* m-hafnium(IV) oxide, Ta(Hf)–S(O) center, charge 0, spin 1/2, on the O site with 3 Hf at a mean 2.08 Å, about C1 symmetry, nucleus: Ta with 6 O at 2.08 to 2.21 Å and 1 S at 2.32 Å, part of the defect and with the most spin: DD-PBE0 on HSE06 geometries (remark: transition-metal guests' couplings missed their lab check; much of the isotropic part may be the PAW potential's error; the PAW potential made test molecules' isotropic parts too large; the orbital term is left out, and may be large; the isotropic part lacks core polarization) isotropic hyperfine coupling constant of ¹⁸¹Ta -474 MHz